alpha-quartz SiO2 [P3221], interstitial Fe, charge +1, spin 3/2, about C2 symmetry, nucleus: Si with 4 O at 1.59 to 1.64 Å, 2.73 Å from the atom with the most spin | r2SCAN on HSE06 geometries (remark: the isotropic part lacks core polarization) | isotropic ²⁹Si hyperfine coupling a: 2.36 MHz | axial ²⁹Si hyperfine coupling b (A∥ = a + 2b): -0.74 MHz
Rh(111) with 1.0×10¹⁴ Cl/cm² on its terrace, etch step *Rh + *Cl → RhCl(g) (the Rh is an adatom, and takes Cl from the terrace), A = 0.99 nm² per surface cell | RPBE//r2SCAN+rVV10 (remark: not checked against measurements; its electronic state is in doubt; r2SCAN+rVV10's magnetism here may be an artefact; the open-shell product is less sure) | reaction energy (to the separated products): 2.97 eV | desorption energy of the gaseous product: 3.08 eV
InF3(01-12), reaction InCl3* → In vacancy + InCl3(g) at a top In atom (originally bonded to 6 F), 1.17 nm² cell | RPBE//r2SCAN+rVV10 (remark: not checked against measurements; a state may be metastable) | desorption energy of the etch product: 1.43 eV
Co-substituted polar orthorhombic ZrO₂ with Co on 6.25% of cation sites and 3.12% of the O sites vacant to compensate it, unstressed, disorder represented by a single Zr₃₀Co₂O₆₂ quasirandom cell | r2SCAN+rVV10 | effective coordination number of Co: 5.4 | mean bond length of Co: 2.110 Å | effective coordination number of Zr: 6.6 | mean bond length of Zr: 2.138 Å | effective coordination number of O: 3.4 | mean bond length of O: 2.136 Å
hydrogenated amorphous silicon nitride (a-SiN:H, 20 at.% H, Si₄₄N₆₂H₂₆ supercell), one HF molecule, lowest-energy interstitial site of one cell, centre 2 Å from the nearest pristine host atom, shortest contact with the host H···N 1.57 Å | r2SCAN+rVV10 (remark: not checked against measurements; the glass is a bond-switching model; for the intact gas, which may also react with the glass) | solution energy (from the free gas, negative if bound): -0.61 eV | zero-point correction to the solution energy: 0.06 eV
O-deficient orthorhombic Pca2_1 HfO₂ with uncompensated vacancies on 1.56% of the O sites, (111) thin film biaxially strained by +2%, Hf₃₂O₆₃ simulation cell, single-domain state, x_1 along the long axis, x_3 along P measured from fluorite | PBEsol (remark: not checked against measurements) | piezoelectric constant d33,f of a clamped film (along its normal): -0.72 pm/V
interstitial Ca atom in hydrogenated amorphous carbon (a-C:H) containing 36 at.% H, εF = Eg/2, referenced to the VBM | r2SCAN (remark: not checked against measurements; the glass is a bond-switching model; charge or spin leaves the guest in some cells) | most stable charge state: 1 e
amorphous InGaZnO₄ (a-InGaZnO₄), O atom (bonded to 3 In; 3.66 Å from the defect) at an O vacancy holding one H (charge +1; as H on metal; the missing O was bonded to 2 In and 1 Ga; nearest metals Ga at 1.9 Å, In at 2.1 Å, In at 2.7 Å, In at 3.5 Å and In at 3.6 Å) | HSE06 on r2SCAN geometries (remark: such values missed their lab check; a learned potential made the glass) | quadrupole coupling C_Q of ¹⁷O: 4.90 MHz
the reaction Mo(HF)NF4* → MoNF4* + HF* on Mo/N-terminated β-Mo2N(001) | optB88-vdW//rev-vdW-DF2 (remark: this method puts whole depositions too far uphill) | reaction energy (each species adsorbed separately): -1.24 eV
a free-standing (001) film of 2 cation layers cut from monoclinic (P21/c) Hf0.5Zr0.5O2, Hf and Zr in alternate planes, with 2 H2O taken up on each face per 27 Å² cell | r2SCAN+rVV10 (remark: not checked against measurements) | surface stress along the cell's 5.11 Å edge (positive if tensile): 0.30 N/m | surface stress perpendicular to the cell's 5.11 Å edge (positive if tensile): 1.66 N/m | magnitude of the shear surface stress along the cell's 5.11 Å edge: 0.92 N/m
silicon [Fd3̄m], relaxed [111] tensile loading at a fixed hydrostatic pressure of 8 GPa, with the pressurized crystal as the stress and strain reference | r2SCAN | transverse strain (perpendicular to the load and to [1-10], at 15% tensile strain): -2.6 % | transverse strain (perpendicular to the load and to [1-10], at 17.5% tensile strain): -2.9 % | transverse strain (perpendicular to the load and to [1-10], at 20% tensile strain): -3.2 % | transverse strain (perpendicular to the load and to [1-10], at 22.5% tensile strain): -3.7 % | transverse strain (perpendicular to the load and to [1-10], at 25% tensile strain): -4.2 % | transverse strain (perpendicular to the load and to [1-10], at 27.5% tensile strain): -4.7 %
V_O near the a-SiO₂/a-InGaZnO₄ interface, mixed Ga/In/Zn coordination (1/1/1), 2.2 Å inside a-InGaZnO₄ from interface 1 | HSE06 (remark: one site in one model; this method missed its lab check) | isotropic Ga-69 hyperfine coupling of the atom with the most spin (charge state +1): 1829.2 MHz